Simulation summary

With HISS, we obtain for the point defect Ta_i in monoclinic hafnium oxide (spin magnetic moments of 0 and 1 μB in charge states +1 and 0, respectively) (remark: a lower electronic state was found; such values missed their lab check) a ΔE_rel at q = +1, initial geometry q = 0 of 0.91 eV, a HR factor, q = +1, starting at the q = 0 geometry of 33, a ħΩ (charge +1, +1/0 configuration coordinate) of 21 meV, a ΔE_rel at q = 0, initial geometry q = +1 of 1.39 eV, a HR factor, q = 0, starting at the q = +1 geometry of 47 and a ħΩ (charge 0, +1/0 configuration coordinate) of 25 meV.